Calculated properties

compound & space group & case & method & remark & substitution energy E_sub [eV] \\
\hline
Sc2CuSe & P21/m & N substituting for Se, 1 in 8 & LDA & doubtful: it includes the strain energy of another functional's geometry & -0.48 \\
Y4CoCu3 & No. 25 & Fe-on-Cu substitution (FeCu) (site 3 of 3), site fraction 1/12 & MACE-MPA-0 (machine-learned potential) & - & 0.77 \\
Si2GeSn & No. 166 & Co-on-Si substitution (CoSi) (next to 3 Ge and 1 Sn), site fraction 1/16 & GGA-PBEsol & - & 1.33 \\
Ga5AlN4P2 & No. 146 & B-on-Ga substitution (BGa) (next to 4 N), site fraction 1/10 & GGA-PBEsol & - & 2.47 \\
nickel orthosilicate & No. 227 & Na-on-Ni substitution (NaNi), site fraction 1/16 & GGA-PBEsol & - & -1.66 \\
AgAl5 & P3m1 & Ge substituting for Al (site 6 of 10), 1 in 40 & r²SCAN & - & 0.61 \\
LaPdCd & No. 157 & Li-on-Pd substitution (LiPd) (next to 3 Cd and 6 La), site fraction 1/9 & r²SCAN+SOC & doubtful: it includes the strain energy of another functional's geometry & 1.88 \\
Mg3Sn2ZnO6 & No. 6 & Sb-on-Sn substitution (SbSn) (site 1 of 2), site fraction 1/4 & HSE06+D3(BJ) & doubtful: it includes the strain energy of another functional's geometry & 1.69 \\
2H-niobium disulfide & - & La-on-Nb substitution (LaNb), site fraction 1/8 & MS-B86bl & doubtful: it includes the strain energy of another functional's geometry & 0.89 \\
PdNi2B & No. 63 & Ga-on-B substitution (GaB), site fraction 1/6 & HSE & - & 0.50 \\
YSc2Al3N6 & No. 164 & S-on-N substitution (SN) (next to 6 Al), site fraction 1/24 & LDA & doubtful: it includes the strain energy of another functional's geometry & 1.26 \\
PbHg3Te4 & No. 215 & Sb-on-Pb substitution (SbPb), site fraction 1/4 & r²SCAN & doubtful & 1.20 \\